A neutral S vacancy (site 3 of 3) in W3MoS6Se2 (P-6m2) (36-atom cell, from the pure elements) was studied in PET-OMat-S (machine-learned potential) (remark: doubtful: it includes the strain energy of another functional's geometry), where its formation enthalpy equals 2.8 eV.